Computed values

MoN$_{2}$Ti (P$\bar{3}$m1)
functional: DFT (LDA)
bulk modulus: 359 GPa